Computed values

| crystal | symmetry | system | method | remark | defect formation enthalpy ΔHf [eV] |
|---|---|---|---|---|---|
| tetragonal ordered Cd0.25Hg0.25Zn0.5S | P-42m | neutral cadmium-site vacancy, 32-atom supercell, elemental reference states | SevenNet-l3i5 (machine-learned potential) | - | 2.79 |
| tetragonal intermetallic TiNb2Pt | P42/mmc | neutral antisite niobium on the titanium sublattice, 32-atom supercell, elemental reference states | r²SCAN | - | 0.35 |
| monoclinic ordered Mg0.4Cd0.6Te | Cm | neutral tellurium-site vacancy (site 2 of 5), 30-atom supercell, elemental reference states | PET-MAD-S 1.6 (machine-learned potential) | - | 3.67 |
| tetragonal InSn3Te4 (indium tin telluride) | P4/mmm | neutral tellurium-site vacancy (next to 6 Sn), 32-atom supercell, elemental reference states | r²SCAN | doubtful | 1.94 |
| cubic Sr2TiTaO6 (strontium titanium tantalum oxide) | Fm-3m | neutral titanium-site vacancy, 40-atom supercell, elemental reference states | HSE | doubtful: it includes the strain energy of another functional's geometry | 3.84 |
| orthorhombic CuIMgP | Pmm2 | neutral antisite phosphorus on the copper sublattice, 32-atom supercell, elemental reference states | LAK | doubtful: it includes the strain energy of another functional's geometry | 0.14 |
| rhombohedral ordered Mg0.5Cd0.5S | R3m | neutral magnesium self-interstitial, 32-atom supercell, elemental reference states | LDA | doubtful: it includes the strain energy of another functional's geometry | 1.45 |
| orthorhombic intermetallic BaCo2Ga3 | Cmcm | neutral gallium-site vacancy (7-fold site), 24-atom supercell, elemental reference states | optB86b-vdW | doubtful: it includes the strain energy of another functional's geometry | 2.51 |